DFT results

We ran GGA-PBE on carbon at the nitrogen position in Hf3ZnN (hafnium zinc nitride) (Cmcm, No. 63) (site fraction 1/6) and found that its substitutional energy is 1.50 eV.